Simulation summary

When O bound to the N vacancy in hexagonal tantalum nitride (space group P-6m2) (O next to 6 Ta and 8 N) is calculated with RPBE on rescaled r2SCAN geometries (remark: not checked against measurements), the binding energy of interstitial oxygen to the vacancy excluding ZPE (positive for attraction) is 5.36 eV and the zero-point-corrected vacancy binding energy E_bind of interstitial O (ZPE from r2SCAN, positive when binding is favorable) is 5.41 eV.